Simulation summary

1. perovskite SrTiO3:La,Al (1 La_Sr + 1 Al_Ti per 4 f.u.), lowest in energy of the arrangements tried, cell shape and volume relaxed: DFT (LDA) (remark: not checked against measurements) ΔEf w.r.t. 0.75 SrTiO3 + 0.25 LaAlO3 (both perovskite) 22.8 meV per formula unit